According to DD-PBE0 on HSE06 geometries, the O-P pair (O_N–P_Si) in beta-Si₃N₄ (charge -1, spin 1/2, on the N site with 3 Si at a mean 1.73 Å, about C1 symmetry) (remark: this charge is never the stable one) has a sum of N atomic spin populations of 0.32 electrons, a sum of O atomic spin populations of 0.00 electrons, a sum of P atomic spin populations of 0.58 electrons and a sum of Si atomic spin populations of 0.11 electrons.